Calculated properties

Task: estimate the PBEsol result for the band of the C-H stretch of CH2 bonded to C and N (the lower in wavenumber of 2 such; 3 modes per cell) at the reacting site after the step O-H* + Hf(NEt2)4 → O-Hf(NEt2)3* + HNEt2 on SiO$_2$(101) (α-cristobalite, 4.9 single silanols/nm²) (1.6 nm² supercell) (remark: not checked against measurements; the product may have lower forms).
Answer: per-cell infrared absorption intensity for light polarized normal to the surface 70 km/mol

Task: estimate the LC-ωPBE-D3(BJ)/SMD//B3LYP-D4 result for the reaction Si(OH)$_3$-OGa(OH)$_2$(H$_2$O) + HF + H$_3$O⁺ (aqueous Si–O cleavage, Ga silicate cluster model) (microsolvated by 3 additional H2O, c(preassociated etchant) = 1 mol/L, associative path) (remark: this method missed its lab check; the change with temperature is unreliable; the metal has fewer neighbors than in many solids, so may react far more easily than its film; the metal may hold too few waters; forms with a further bridge, which can be much lower, were left out).
Answer: log₁₀(k$_{TST}$/s⁻¹) per bond (80 °C, [preassociated etchant] = 1 M) 5.1

Task: estimate the r2SCAN+rVV10 result for rock salt-type GaN:Zn,Sn (16.7% Zn, 16.7% Sn, relative to all cations) (zero pressure, one Ga$_{32}$Zn$_8$Sn$_8$N$_{48}$ SQS) (remark: this method missed its lab check).
Answer: total energy relative to the wurtzite structure 688.1 meV per formula unit

Q: What does ωB97X-D3(BJ) give for the transition state of the gas-phase ligand exchange Ti(N(CH3)2)3Cp + Zn(C2H5)2 → Ti(N(CH3)2)2(C2H5)Cp + Zn(N(CH3)2)(C2H5) (along the singlet reaction coordinate)?
A: The length of the Ti-N bond being cleaved is 3.29 Å, the bond order (Mayer) of the Ti–N bond undergoing cleavage is 0.08, the length of the Zn-C bond being cleaved is 2.63 Å, the bond order (Mayer) of the Zn–C bond undergoing cleavage is 0.10, the length of the forming Ti–C bond is 2.22 Å and the Mayer bond order of the incipient Ti···C bond is 0.91.

Task: estimate the DD-PBE0 + transition-state theory with r2SCAN prefactors result for interstitial H in amorphous In-Sn oxide (In:Sn = 9:1) (153-atom sample no. 6) (remark: a learned potential made the glass; the activation energy is too high, to judge by measurements on In-Ga-Zn oxides).
Answer: log10 diffusion coefficient (cm²/s) of the defect with charge +1 at T = 100 °C -20.1, log10 diffusion coefficient (cm²/s) of the defect with charge +1 at T = 200 °C -16.1, log10 diffusion coefficient (cm²/s) of the defect with charge +1 at T = 300 °C -13.4 and log10 diffusion coefficient (cm²/s) of the defect with charge +1 at T = 400 °C -11.6

Task: estimate the CCSD(T)//ωB97X-D3(BJ) result for gaseous TaCl4(OMe) (name: tetrachloro(methoxo)tantalum) (remark: not checked against measurements).
Answer: vertical ionization potential 10.80 eV, first adiabatic ionization energy 9.85 eV, electron affinity (vertical) 1.23 eV, adiabatic electron affinity E$_{ea}$ 2.11 eV and anion VDE 2.38 eV

Q: What does HSE06 give for the In$_{Hf}$–Y$_{Hf}$ complex in monoclinic HfO$_2$ (P2$_1$/c) (charge -1, spin 1/2, about C1 symmetry, nucleus: O with 2 Hf at 2.10 to 2.13 Å and 1 In at 2.50 Å, with the most spin) (remark: this charge is never the stable one)?
A: The ¹⁷O Fermi contact term is -43.3 MHz, the axial component of the ¹⁷O hyperfine tensor, (A∥ − A$_{iso}$)/2 is -120 MHz, the quadrupolar coupling constant χ of oxygen-17 is -14.3 MHz, the asymmetry of the EFG tensor is 0.28, the site spin magnetisation (Voronoi-cell integration) is 0.793 electrons and the PAW-sphere s spin population of the atom is 0.011 electrons.

Q: What does optB86b-vdW on r2SCAN geometries give for Ga on V's site in V2N (P-31m) (rich limits set by the pure elements or spontaneous vacancies, ignoring other compounds) (remark: not checked against measurements)?
A: The Ga impurity formation energy in the V-rich limit, referenced to bulk Ga is 2.71 eV and the Ga impurity formation energy in the N-rich limit, referenced to bulk Ga is 1.07 eV.

Q: What does RPBE give for an isolated Co adatom on strained Au(111) (in-plane ε$_{xx}$ = ε$_{yy}$ = −3%) (remark: not checked against measurements)?
A: The hopping barrier along the easiest diffusion direction is 0.007 eV.

Q: What does r2SCAN give for 3C-SiC (space group F-43m) with 1.56% of the Si atoms replaced by V (7.6×10²⁰ cm⁻³) (ordered neutral dopants, r2SCAN lattice parameters of the pristine host, site symmetry -42m, spin-orbit coupling neglected) (remark: not checked against measurements; another form is close in energy, and other methods may prefer it)?
A: The centroid of the lowest majority-spin V d-derived conduction-band level above the VBM is 1.86 eV, the bottom of the lowest-lying majority-spin vanadium d band in the conduction band above the valence-band edge is 1.79 eV, the E$_{top}$(lowest majority-spin V d, CB) − E$_{VBM}$ is 1.90 eV, the occupied fraction of the lowest V d-derived majority-spin level inside the conduction band is 0.0 % and the V contribution to the lowest V d level in the conduction band, majority-spin channel is 84 %.

Task: estimate the r2SCAN result for an O atom (neighbours Ga at 1.85 Å (which has 4 O), Ga at 1.91 Å (4 O), In at 2.32 Å (6 O); 3.11 Å from the defect) at an O vacancy with one H 4.1 Å away (charge 0; as H on metal; the missing O was bonded to 1 In and 2 Ga; the metals nearest to the vacant site are In at 1.7 Å, Ga at 2.3 Å, Zn at 2.3 Å, Zn at 3.8 Å and Ga at 3.8 Å) in reduced-density amorphous InGaZnO$_4$ (ρ = 4.75 g cm⁻³) (remark: not checked against measurements; a learned potential made the glass; this form is never the stable one in HSE06).
Answer: A$_{iso}$(¹⁷O) -70.0 MHz, ¹⁷O hyperfine principal value (smallest in magnitude) -59.0 MHz, intermediate-magnitude principal value of the ¹⁷O hyperfine tensor -60.0 MHz and ¹⁷O HFC tensor principal value of greatest magnitude -91.0 MHz

Task: estimate the ωB97M-V//r2SCAN+rVV10 result for the ligand transfer Cl* + HCOOH → HCOO* + HCl, which hands HCOO to a top Cu atom (originally bonded to 3 Cl) on CuCl (110) (surface unit cell of 1.60 nm²) (remark: not checked against measurements; the whole slab distorted, so it may not be the real surface).
Answer: adsorption energy before reaction (negative if bound) -0.49 eV, ΔE$_r$ from isolated reactants to desorbed products 0.72 eV, reaction energy from the separated reactants to the adsorbed products, before desorption 0.43 eV and E$_{des}$(product) 0.29 eV

Q: What does r2SCAN molecular dynamics give for the recoil ejection of O from the surface of hydroxylated anatase TiO2(001), with 4.7 terminal OH per nm² (O knocked outward at 0° to the surface normal, starting 1.62 Å below the highest atom, 2 O-Ti bonds to the substrate, 1.28 nm² supercell at 0 K) (remark: not checked against measurements; from the kinematics of one elastic head-on hit from behind, so not a sputtering threshold)?
A: The minimum He ion energy needed to transfer the threshold recoil energy is 15.8 eV, the minimum Ne ion energy needed to transfer the threshold recoil energy is 10.2 eV, the minimum Ar ion energy needed to transfer the threshold recoil energy is 12.4 eV, the minimum Kr ion energy needed to transfer the threshold recoil energy is 18.8 eV, the minimum Xe ion energy needed to transfer the threshold recoil energy is 26.1 eV and the threshold incident electron energy E$_{th}$ for knock-on ejection is 69.1 keV.

Q: What does r2SCAN on r2SCAN+rVV10 geometries give for a C atom (in C2H5; bonded to 3 H and C) of reacted AlEt3 (split into C4H10Al (on Ga and O) and C2H5 (on Ga)) on bare (010) face of beta-Ga$_2$O$_3$ (coverage 0.73 × 10¹⁴ cm⁻²) (remark: the surface is metastable, as it has a lower form; other products may be lower)?
A: The Bader effective charge of carbon in the ground state is 0.00 e, the C Bader charge (core-hole state, incl. hole charge) is -1.06 e and the screening electrons gained by the adsorbate with the core hole (Bader count, which overstates charge transfer) is 0.23.

Q: What does HSE06 give for La on Al's site next to Y on Al's site in α-Al2O3 (R-3c) (charge +2, spin 1, about C1 symmetry, nucleus: Al with 5 O at 1.78 to 2.01 Å, 2.28 Å from the atom with the most spin)?
A: The quadrupole coupling constant C$_Q$(²⁷Al) is 7.61 MHz, the asymmetry of the EFG tensor is 0.88, the site spin magnetisation (Voronoi-cell integration) is -0.006 electrons, the PAW-sphere s spin population of the atom is -0.002 electrons, the net p-electron spin within the atom's projector augmented-wave sphere is -0.004 electrons and the N$_d$↑ − N$_d$↓ in the atom's PAW sphere is -0.001 electrons.

Q: What does HSE06 give for Rh on Hf's site in HfZrO4 (Pc) (polar orthorhombic phase, Hf and Zr in alternate (001) planes, charge 0, spin 1/2, about C1 symmetry, nucleus: Zr with 7 O at 2.08 to 2.30 Å, 3.65 Å from the atom with the most spin) (remark: not checked against measurements)?
A: The quadrupole interaction constant eQV_zz/h for zirconium-91 is 26.4 MHz and the asymmetry of the EFG tensor is 0.30.

Task: estimate the HSE06 on r2SCAN+rVV10 geometries result for AlN:Li,Ta (8.33 and 8.33 cat%, respectively), layered hexagonal structure with the layers fixed flat (zero pressure, one Al$_{40}$Li$_4$Ta$_4$N$_{48}$ SQS) (remark: not checked against measurements).
Answer: total energy relative to the wurtzite structure 69.8 meV per formula unit

Task: estimate the r2SCAN on HSE06 geometries result for the Sc$_{Hf}$ defect in hafnon (HfSiO$_4$) (charge 0, spin 1/2, about C1 symmetry, nucleus: O with 1 Si at 1.61 Å and 2 Hf at 2.12 to 2.26 Å, 2.63 Å from the atom with the most spin) (remark: a lower, rearranged state exists).
Answer: quadrupolar coupling constant χ of oxygen-17 -2.05 MHz and site spin magnetisation (Voronoi-cell integration) 0.054 electrons

Q: What does HSE06 give for interstitial hydrogen in amorphous indium tungsten oxide (In:W = 14:1) (averaged over sites) (remark: a learned potential made the glass; probably too shallow; leaves out levels buried in the valence band, so may be too shallow)?
A: The occupied Kohn–Sham level of H with respect to the conduction-band bottom at charge -1 is -1.87 eV.

Task: estimate the r2SCAN result for the Mn$_{Mo}$ defect in MoC (P$\bar{6}$m2) (remark: not checked against measurements).
Answer: heat of solution of manganese (references: bulk Mn and bulk Mo) 1.49 eV

Q: What does r2SCAN give for a Zn atom (with a share of the trapped electrons; neighbours O at 1.88, 2.04 and 2.27 Å; nearest metal In at 2.80 Å; 1.6 Å from the defect) at an O vacancy with one H 2.6 Å away (charge -1; as H on metal; the missing O was bonded to 2 In and 2 Zn; the metals nearest to the vacant site are Zn at 1.6 Å, In at 1.9 Å, In at 2.1 Å, Zn at 2.5 Å and Zn at 3.5 Å) in amorphous indium gallium zinc oxide with an atomic ratio of In:Ga:Zn = 2:1:1 (remark: a learned potential made the glass; metals trap two of the electrons, and in HSE06 such forms are almost never as stable as charge +1)?
A: The additional s electron count in the atom's sphere compared with its defect-free value is 0.08.

Q: What does PBEsol on HSE06 geometries give for the Pd$_{Mg}$ defect in rock-salt MgO (charge +1, spin 1/2, about D4h symmetry, nucleus: Pd with 6 O at 2.05 to 2.21 Å, part of the defect and with the most spin) (remark: transition-metal guests' couplings missed their lab check; the orbital term is left out, and may be large)?
A: The anisotropic hyperfine parameter b for ¹⁰⁵Pd (A∥ = a + 2b) is -34.6 MHz.

Task: estimate the RPBE//r2SCAN+rVV10 result for the reaction OH(surface) + HCl(g) → Cl(surface) + H2O(g) on GaN(10$\bar{1}$0) terminated by one OH per top Ga and one H per top N, after OH→Cl substitution of 2.0 per nm² (surface unit cell of 0.99 nm²) (remark: not checked against measurements).
Answer: mean energy change of the reaction on going from zero to this coverage -0.44 eV and mean differential reaction energy over the coverage step from 1.0 per nm² to this coverage -0.43 eV

Q: What does r2SCAN give for an Mo-site Al substitution at the coincidence interface joining tetragonal MoSi$_2$(110) to TiN(001) (A = 1.06 nm² per solute, coincidence lattice of 6:12 surface meshes, azimuthal rotation 1.7°, TiN strained by 2.7% and -3.8%) (remark: not checked against measurements; an idealized interface, with no sites tried inside the TiN; a lower, rearranged form isn't counted)?
A: The free-surface segregation energy E$_{seg}$^FS (solute on the TiN fracture surface, referenced to a substitutional site in bulk MoSi$_2$, negative if bound) is -1.08 eV.

Task: estimate the r2SCAN result for an In atom (bonded to 5 O; to 6 O without the defect; 2.80 Å from the defect) at an O vacancy holding two H (charge +2; as one H on metal and a hydroxyl; the missing O was bonded to 3 In and 1 Zn; nearest metals Zn at 1.8 Å, In at 2.2 Å, In at 2.3 Å, In at 2.8 Å and In at 3.0 Å) in a-In-Zn-O (cation ratio In:Zn = 1:1) (remark: such values missed their lab check, which had only other elements; a learned potential made the glass).
Answer: C_Q(¹¹⁵In) 155 MHz and asymmetry η$_Q$ of the quadrupole coupling tensor 0.24

Task: estimate the HSE06 result for the Al$_{C}$–C$_{i}$ complex in cubic diamond (C) (charge -2, spin 1/2, about Cs symmetry, nucleus: C with 3 C at 1.32 to 1.40 Å, part of the defect and with the most spin).
Answer: smallest-magnitude principal value of the ¹³C hyperfine tensor 1.24 MHz, ¹³C hyperfine principal value A$_2$ (intermediate in magnitude) 2.00 MHz, ¹³C hyperfine principal value A$_{zz}$ (largest in magnitude) 234 MHz and core-polarization correction to the ¹³C Fermi-contact hyperfine coupling -91.3 MHz

Task: estimate the r2SCAN result for a Zn atom (neighbours O at 1.90, 1.92, 1.92 and 2.03 Å; nearest metal Zn at 2.88 Å; 2.3 Å from the defect) at interstitial H (charge +1; as a hydroxyl; nearest metals Zn at 2.3 Å, Zn at 2.3 Å, Zn at 2.4 Å, Zn at 2.6 Å and Zn at 2.9 Å) in a-Ga-Zn-O (cation ratio Ga:Zn = 1:5) (remark: such values missed their lab check; a learned potential made the glass).
Answer: ⁶⁷Zn NMR quadrupolar coupling parameter C_Q 22.5 MHz and asymmetry η$_Q$ of the quadrupole coupling tensor 0.51

Q: What does LAK on r2SCAN geometries give for an O atom (bonded to 1 In and 2 Ga; 2.66 Å from the defect) at interstitial H (charge -1; as H on metal; nearest metals Ga at 1.5 Å, In at 2.2 Å, Ga at 2.7 Å, Ga at 3.1 Å and Ga at 3.2 Å) in amorphous In-Ga oxide (In:Ga = 1:5) (remark: such values missed their lab check; a learned potential made the glass; usually not the lowest form at this charge)?
A: The NQCC C_Q for ¹⁷O is 4.45 MHz.

Task: estimate the B3LYP-D4/C-PCM result for the reaction intermediate of Si-N bond cleavage by OH⁻ ions in water for SiF$_3$-N(SiH$_3$)$_2$, a molecular cluster model of silicon nitride (1 further explicit water, etchant at 1 mol/L, associative path; at this point: adduct).
Answer: Si–N(leaving group) distance 1.748 Å, d(Si–O) of the new bond 1.681 Å and ∠(new ligand–central atom–leaving group) 123 °

Q: What does r2SCAN ΔSCF on HSE06 geometries give for an O atom (bonded to 3 Zr at 2.06 to 2.13 Å; 2.6 Å from the defect's centre; 2.1 Å into the amorphous ZrO2 from the interface) at interstitial H (charge -1; 0.4 Å into the amorphous SiO2 from the interface) in a stack of all-amorphous ZrO$_2$-on-SiO$_2$ stack (remark: atoms' shifts narrowly missed their lab check; one small model of the interface; includes a wider rearrangement of the stack)?
A: The core-level shift (CLS) of O 1s from its mean binding energy inside the pristine (defect-free) amorphous ZrO$_2$ is 0.05 eV.

Task: estimate the r2SCAN+rVV10 result for the Pd adatom on single-layer 1T-HfS$_2$ (prior to any reaction with the substrate) (remark: this method missed its lab check).
Answer: E$_{bind}$ vs. free atom (> 0 if bound) 3.67 eV

Q: What does HSE06 on r2SCAN geometries give for an O atom (bonded to 1 Ga and 3 Zn; 3.69 Å from the defect) at interstitial H (charge +1; as a hydroxyl; nearest metals Zn at 2.4 Å, Zn at 2.4 Å, Zn at 2.6 Å, Ga at 2.7 Å and Zn at 2.7 Å) in a-Ga-Zn-O (cation ratio Ga:Zn = 1:1) (remark: such values missed their lab check; a learned potential made the glass; includes a lasting rearrangement of the glass)?
A: The NQCC C_Q for ¹⁷O is -3.32 MHz.